DFT results

a collision-limit estimate on PBE0-D3(BJ) gives the gas-phase reaction Ag(NEtMe) → Ag + NEtMe (remark: not checked against measurements) an upper limit of log10 k∞ (k∞ in s⁻¹) at 200 °C of 4.7, an upper limit of log10 k∞ (k∞ in s⁻¹) at 300 °C of 6.7 and an upper limit of log10 k∞ (k∞ in s⁻¹) at 400 °C of 8.1.
RPBE//rev-vdW-DF2 predicts that an adlayer of EtCp on Al-terminated RuAl(100) (cell cross-section 1.61 nm^2) (remark: not checked against measurements) has an average formation energy per adsorbate at a coverage of 5.6 nm⁻², relative to gas-phase CH₄ and H₂ of 9.20 eV.
transition-state theory on ωB97M-V//r2SCAN+rVV10 predicts that the reaction O-H* + Hf(NMe2)4 → O-Hf(NMe2)3* + HNMe2 (Hf(NMe2)4 = tetrakis(dimethylamido)hafnium) at a full inhibitor layer of pivalic acid (bound by tBuCOOH + OH* → C5H9O2* + H2O; 3.3 per nm²), less one molecule per cell, on a-HfO₂ with an OH site density of 6.7 sites/nm² (surface cell area 1.19 nm², p = 10 Pa) (remark: not checked against measurements; one patch of a glass that a learned potential made; with estimated vibrations) has a common logarithm of the net per-site reaction rate in s⁻¹ at 150 °C, competition from other reactions ignored of -5.2, a common logarithm of the net per-site reaction rate in s⁻¹ at 250 °C, competition from other reactions ignored of -5.6 and a common logarithm of the net per-site reaction rate in s⁻¹ at 350 °C, competition from other reactions ignored of -5.9.
r2SCAN+rVV10 predicts that polar orthorhombic (Pca21) ZrO2 with Si on 6.25% of the cation sites ((001) film at -3% biaxial strain, one quasi-random Zr30Si2O64 cell, uniform polarization reversal with oxygen crossing the cation planes, through Pbcm) has an anion switching displacement relative to the cations (mean) of 0.725 Å and an average effective charge carried by an anion during switching of -1.97 e.
rev-vdW-DF2 gives the band of the N-H stretch of hydrogen-bonded NH2 bonded to two Si (the higher in wavenumber of 2 such; one mode per cell) at the reacting site before the step N-MoF5* + N2H4 → N-MoF4(NHNH2)* + HF (earlier: MoF6 binds at N-H and loses F as HF; one surface proton had also moved) on (0001) surface of β-Si₃N₄ bearing 6.0 NH₂ and 6.0 NH per square nanometer (supercell cross-section 1.5 nm²) (remark: such values missed their lab check in r2SCAN+rVV10) a ν̃_harm of 2880 cm^-1.
r2SCAN+rVV10 predicts that the reaction SiCl2(g) + H* → SiHCl2* (insertion in a surface bond) at a surface Si atom on hydrogen-terminated Si(001)-2×1 surface with one germanium atom just beneath the reaction site (periodic surface cell, 2.36 nm²) has a d(Si-Si) of the new bond, product of 2.33 Å and a Si-H bond length of the newly formed bond in the product of 1.48 Å.
optB88-vdW//r2SCAN+rVV10 gives the reaction Ta(NMe2)5 → Ta(NMe2)4* + NMe2* (Ta(NMe2)5 = pentakis(dimethylamido)tantalum) at a full inhibitor layer of acetylacetone (enol) (bound by Hacac → C5H7O2* + ½ H2; 2.7 per nm²), less one molecule per cell, on clean (111) facet of Cu (simulation cell cross-section 1.48 nm²) (remark: not checked against measurements; an unconfirmed saddle; the inhibitors move aside, over an unknown barrier) a transition-state level, with the zero of energy at the separated reactants of 0.59 eV, an activation energy from the adsorbed state of 1.79 eV and a transition-state energy difference between the inhibited and uninhibited surfaces (inhibited − uninhibited, each at its best site) of 0.52 eV.
TASK on r2SCAN+rVV10 geometries gives hexagonal 2H-MoTe₂ (P63/mmc) with Mo sites 3.12% occupied by Ta (4.1×10²⁰ dopants/cm³) (bulk layered structure, periodically repeated neutral impurities, r2SCAN+rVV10 lattice of the pure host, spin-orbit coupling not included) (remark: not checked against measurements; the mass is rough, as the band is strongly mixed) a band velocity renormalization v/v_undoped at the Fermi surface (corrected for Brillouin-zone folding) of 1.01.
HSE06 (relaxed in HSE06) gives oxygen interstitial in a-Ga₂O₃ (where at net charge 0 the defect is a peroxide dumbbell, its two O ends bound to Ga at 1.92/2.08 Å and 1.89/2.10 Å respectively) (remark: a learned potential made the glass; not checked against measurements, and a related check on crystals missed; one site in one model; includes a lasting rearrangement of the glass) a charge-state transition level (-2/-1) under the CBM of 1.96 eV, a charge-state transition level (-2/0) referenced to the VBM of 2.01 eV and a charge-state transition level (-2/-1) referenced to the VBM of 1.75 eV.
r2SCAN gives a Zn atom (bonded to 4 O; 3.55 Å from the defect) at an O vacancy (charge 0; the missing O was bonded to 2 In and 1 Ga; nearest metals In at 1.5 Å, In at 1.6 Å, Ga at 2.9 Å, Ga at 3.1 Å and In at 3.4 Å) in a-In–Ga–Zn–O with cation ratio In:Ga:Zn = 3:1:2 (remark: not checked against measurements; a learned potential made the glass; it may ionize in a larger cell; includes a lasting rearrangement of the glass; with the core hole its sign may differ) a Zn 1s binding energy shift in the initial-state approximation, relative to the Zn mean in the pristine film of -0.33 eV and a Zn 1s binding energy shift in the initial-state approximation, relative to the same atom without the defect of -0.34 eV.
optB88-vdW//rev-vdW-DF2 gives a cyclo[C(CH₃)(SiI₃)CHCHCHCH] adsorbate on PtSi(011) with Si termination (axes b < a < c) (remark: the same calculation in rev-vdW-DF2 missed its lab check on binding energies) a Gibbs free energy change on adsorption (harmonic) at 200 °C and 10 Pa of -0.30 eV, a Gibbs free energy change on adsorption (harmonic) at 300 °C and 10 Pa of 0.03 eV and a Gibbs free energy change on adsorption (harmonic) at 400 °C and 10 Pa of 0.36 eV.
RPBE//rev-vdW-DF2 predicts that CH₃NH* → CH₂NH* + H* on the Si-terminated Mo₃Si(110) surface has an energy barrier for the surface reaction from the adsorbed initial state of 1.21 eV.
rev-vdW-DF2 predicts that Mo(cyclo[C(CHCH3)CHCHCHCH])(EtCp) adsorbed on Mo(110) (remark: this method missed its lab check) has a ΔEf (vs. Mo(s), CH₄(g), H₂(g)) of 10.29 eV.
rev-vdW-DF2//r2SCAN+rVV10 predicts that the reaction O(surface) + Br2(g) → 2 Br(surface) + 1/2 O2(g) on initially clean anatase TiO₂(101) after substitution of 5.2 O atoms per nm², each by 2 Br (1.16 nm^2 surface supercell) (remark: not checked against measurements; a rebuilt layer, which a real surface needn't reach) has a mean ΔE_rxn from zero up to this coverage of 1.03 eV.
r2SCAN+rVV10 on rev-vdW-DF2 geometries predicts that one Sb atom on free-standing monolayer 1H-NbS2 with one S vacancy in the upper face (remark: this method missed its lab check; noisy, as this method makes the sheet falsely magnetic) has an E_sheet + E_free atom − E_sheet+atom at the most stable site of 2.73 eV, a penetration transition-state energy vs. free atom of 1.27 eV, an energy relative to an adatom on the pristine sheet at its deepest site of -0.44 eV and a ΔETS for passing through the sheet (ref. adatom on pristine sheet) of 3.56 eV.
r2SCAN predicts that a freestanding 3.06-nm-thick (001)-oriented thin film of NiSi (Pnma) (44 atomic layers, Si termination top and bottom, bulk-truncated d12(Si–Ni) = 0.59 Å) has an optimized spacing between layers 1 and 2, counted from the top surface of 0.465 Å, an optimized spacing between layers 2 and 3, counted from the top surface of 0.631 Å and an optimized spacing between layers 3 and 4, counted from the top surface of 0.498 Å.